## CTa<sub>2</sub>Zr (#65), (100) face, d<sub>slab</sub> = 7.2 Å
r2SCAN results
work function: 4.42 eV

## InSn (#187), (11-20) face, d<sub>slab</sub> = 14.6 Å
HSE12 results
remark: doubtful: the cells may differ in a second way, such as a distortion that only some of them made, so their differences needn't come from the stated change
work function: 4.11 eV

## Ca3Pd2Ag (P4/mmm), (110) surface, 5.0 Å film
r2SCAN results
work function: 2.62 eV

## CoFe<sub>2</sub>Pt<sub>3</sub>, (010)-oriented film, ~11 Å slab cut parallel to the {110} planes of the tetragonal parent structure
r2SCAN results
work function: 4.86 eV

## Al<sub>2</sub>CoSi<sub>2</sub> (#12), (010) face, d<sub>slab</sub> = 5.5 Å
HISS results
work function: 4.91 eV

## MoTa<sub>6</sub> (#148), (10-10) face, d<sub>slab</sub> = 10.5 Å
PBEsol results
work function: 4.42 eV

## AsPtSb (#14), (001) face, d<sub>slab</sub> = 12.5 Å
TM results
work function: 4.84 eV

## C<sub>2</sub>InNb<sub>4</sub>P (#187), (11-20) face, d<sub>slab</sub> = 4.8 Å
PBEsol results
work function: 3.96 eV